SnGeSi in P3m1, +2% biaxial strain in the (0001) plane by revTPSS → electronic density of states near the Fermi level (within about 0.2 eV) 0.045 states/eV per atom
MnP-type WP, (001) in-plane biaxial strain of +1.5% by DFT (LDA) → electronic density of states near the Fermi level (within about 0.2 eV) 0.454 states/eV per atom
ZnVHf in P4/nmm by hybrid DFT (HSE06) → electronic density of states near the Fermi level (within about 0.2 eV) 0.739 states/eV per atom
PtTe5 in Cmmm, 3 GPa by optPBE-vdW → electronic density of states near the Fermi level (within about 0.2 eV) 0.357 states/eV per atom
MgTi3C in Pm-3m, at the lattice parameters of Ti3AlC by DFT (LDA) → electronic density of states near the Fermi level (within about 0.2 eV) 0.578 states/eV per atom
Al3Rh in C2/c by r²SCAN+SOC → electronic density of states near the Fermi level (within about 0.2 eV) 0.362 states/eV per atom
Ga3BNSb3 in Cm by v2-sregTM → electronic density of states near the Fermi level (within about 0.2 eV) 0.232 states/eV per atom
MoAu4 in R-3m by DFT (PBEsol) → electronic density of states near the Fermi level (within about 0.2 eV) 0.566 states/eV per atom
ordered Cd0.75Zn0.25Pt in I4/mmm by HSE12s → electronic density of states near the Fermi level (within about 0.2 eV) 0.188 states/eV per atom
ZnPt3CaSr in R3m, +1.5% axial strain along [1-100] at fixed cross-section by DFT (r2SCAN) → electronic density of states near the Fermi level (within about 0.2 eV) 0.283 states/eV per atom, energy relative to the unstrained structure 2.591 meV atom⁻¹, stress along the uniaxial loading direction (positive for tension) 2.814 GPa
AlCo2Ge2 in P-3m1, at the lattice parameters of Co2AlSi2 by rSCAN → electronic density of states near the Fermi level (within about 0.2 eV) 0.300 states/eV per atom
Zr2VC3 in P-3m1, on the lattice of Ta2VC3 by DFT (r2SCAN) → electronic density of states near the Fermi level (within about 0.2 eV) 0.354 states/eV per atom, intraband plasma frequency ω_p (isotropic average) 4.109 eV, basal-plane Drude plasma energy ħω_p 3.798 eV, intraband plasma energy for polarisation parallel to the c axis 4.668 eV, direction-averaged resistivity scaling figure of merit (ρ_0λ) 12.98 10⁻¹⁶ Ω m², ρλ perpendicular to the c-axis 15.27 10⁻¹⁶ Ω m²
Ba2Au2Zn in Immm by hybrid DFT (HSE06) → electronic density of states near the Fermi level (within about 0.2 eV) 0.383 states/eV per atom
B19 PdTi by DFT (PBEsol) → electronic density of states near the Fermi level (within about 0.2 eV) 1.168 states/eV per atom, average v_F 3.024 10⁵ m/s
ordered Mo1.5W0.5N in Pmm2, under uniaxial strain of +1% in the [001] direction by r²SCAN+SOC → electronic density of states near the Fermi level (within about 0.2 eV) 0.362 states/eV per atom, energy relative to the unstrained structure 1.765 meV atom⁻¹, stress along the uniaxial loading direction (positive for tension) 4.679 GPa
EuGe2-type BaSi2, ε_biax = -2.25% in the (11-20) plane, all other strains zero by SCAN+rVV10 → electronic density of states near the Fermi level (within about 0.2 eV) 0.308 states/eV per atom, average v_F 5.814 10⁵ m/s